First-principles data

## Ga5P4As [No. 8], gallium-site magnesium (site 2 of 5), substituted fraction x = 1/15
DFT-LDA results
lattice constant a: 6.681 Å
lattice constant b: 3.857 Å
lattice constant c: 15.94 Å
mean distance from the doped site to its 4 nearest neighbours: 2.459 Å
change in volume per atom: 1.176 %

## HfZr3O8 [No. 25], oxygen-site fluorine (site 1 of 6), F doping level: 6.25%
DFT (PBE) results
lattice constant a: 3.445 Å
lattice constant b: 7.757 Å
lattice constant c: 5.206 Å
mean distance from the doped site to its 2 nearest neighbours: 2.238 Å
change in volume per atom: 0.731 %

## rock-salt ScN [Fm-3m], Ti substituting for Sc, 12.5% Ti
DFT (PBE) results
lattice constant a: 4.476 Å
mean distance from the doped site to its 6 nearest neighbours: 2.184 Å
change in volume per atom: -2.747 %

## InAlPAs [No. 156]
r2SCAN meta-GGA results
lattice constant a: 4.081 Å
lattice constant c: 20.19 Å

## HfTaSi [No. 69], tantalum-site tungsten, substituted fraction x = 1/12
DFT (PBE) results
lattice constant a: 5.149 Å
lattice constant b: 8.795 Å
lattice constant c: 9.116 Å
mean distance from the doped site to its 15 nearest neighbours: 3.077 Å
change in volume per atom: -0.500 %

## Ge3Si2C [No. 44], germanium-site bismuth (next to 2 C), Bi doping level: 16.7%
DFT-LDA results
lattice constant a: 3.864 Å
lattice constant b: 10.99 Å
lattice constant c: 5.185 Å
mean distance from the doped site to its 2 nearest neighbours: 2.485 Å
change in volume per atom: 7.259 %

## C15 ScNi2, nickel-site silver, substituted fraction x = 1/16
DFT (PBE) results
lattice constant a: 6.976 Å
mean distance from the doped site to its 6 nearest neighbours: 2.548 Å
change in volume per atom: 2.641 %

## pentaniobium trisilicide [No. 69]
DFT (PBEsol) results
lattice constant a: 9.254 Å
lattice constant b: 9.255 Å
lattice constant c: 11.80 Å